Simulation summary

| crystal | system | functional | remark | result |
|---|---|---|---|---|
| monoclinic HfO2 | complex formed by an interstitial hydrogen atom and titanium substituting for hafnium, charge +1, atom: O with 1 H at 0.98 Å, 1 Ti at 2.13 Å and 2 Hf at 2.21 to 2.27 Å, 1.0 Å from the defect | r²SCAN ΔSCF | such values missed their lab check | O 1s binding energy shift with respect to the corresponding site in the pristine bulk 2.25 eV; O 1s core-level shift with respect to the site-averaged pristine bulk value 2.01 eV; O 1s initial-state CLS vs. the equivalent site in defect-free bulk 1.68 eV; screening contribution to the O 1s binding-energy shift with respect to the corresponding site in the pristine crystal 0.57 eV |
| reaction CH2CCHCH* + O* → CHCHCCH* + OH* on the Ru(10-15) surface | - | RPBE//rev-vdW-DF2 | - | activation barrier from reactants adsorbed at infinite separation 1.34 eV |